Tl4Mg3MnF12 (space group Im-3m) was studied in r²SCAN+U, where its site-averaged Mn spin moment (incl. induced contributions) equals 5 Bohr magnetons. As1 Ba6 Cl3 Se2 (space group #12) was studied in r²SCAN+rVV10, where its reflectance at a wavelength of 450 nm equals 13 %, its reflectance at a wavelength of 550 nm equals 12 %, its reflectance at a wavelength of 633 nm equals 5 % and its reflectance at a wavelength of 650 nm equals 4 %. C1 Sc2 Sn2 Y2 (space group #139) was studied in r²SCAN, where its plasma frequency equals 0.83 eV, its square root of the mean-square Fermi velocity equals 4.18 ×10⁵ m/s, its product of electrical resistivity ρ and carrier mean free path λ equals 327 ×10⁻¹⁶ Ω m², its minimum plasma frequency equals 0.67 eV, its maximum Drude plasma frequency equals 1.07 eV and its ρλ product along the best axis equals 215 ×10⁻¹⁶ Ω m². Co8 Hf2 Sc1 Ta1 (space group #160) was studied in r²SCAN, where its size of the spin moment per scandium atom with spin-orbit interaction included equals 0.27 Bohr magnetons, its size of the spin moment per hafnium atom with spin-orbit interaction included equals 0.27 Bohr magnetons, its size of the spin moment per tantalum atom with spin-orbit interaction included equals 0.31 Bohr magnetons, its size of the spin moment per cobalt atom with spin-orbit interaction included equals 1.36 Bohr magnetons and its net spin magnetisation including spin-orbit coupling equals 8.28 μB per formula unit. Within r²SCAN, CaTaNbO6 (space group P-31c) is found to have a magnitude of the Ta quadrupole coupling constant of 615 MHz, a highest nuclear quadrupole resonance frequency of tantalum of 132 MHz, a Vzz(Nb) of 2.87 ×10²¹ V/m², an EFG asymmetry parameter η at the Nb site of 0.00, a magnitude of the Nb quadrupole coupling constant of 22.2 MHz and a highest nuclear quadrupole resonance frequency of niobium of 3.70 MHz. Li3 Np2 Se6 Y1 (space group #12) was studied in r²SCAN shifted to the HSE06 gap, where its refractive index along c* at a wavelength of 589 nm equals 2.56, its na(589 nm) equals 3.31 and its b-axis refractive index at 589 nm equals 3.32. K3 Sc1 Se6 U2 (space group #12) was studied in r²SCAN+rVV10, where its μ0M equals 0.20 T. Within HSE, 2H-NaTaS2 is found to have a calculated min. direct gap of 1.93 eV, a calculated E_gap with SO coupling of 1.03 eV and a calculated smallest direct gap including spin–orbit coupling (SOC) of 1.90 eV.